DFT results

BeHgS2 in Pmc21; DFT (PBEsol); volume: 19 A^3/atom